DFT results

F_O defect in amorphous InGaZnO4, at an O site originally bonded to Ga at 1.83 Å, Zn at 1.93 Å, Zn at 1.96 Å; DFT-r2SCAN (remark: a learned potential made the glass; not checked against measurements; one site in one model; includes a lasting rearrangement of the glass); Fermi level, counted upwards from the conduction band minimum, at which the ion takes two electrons and parts into a neutral O vacancy and a distant ion (charge +1): 0.92 eV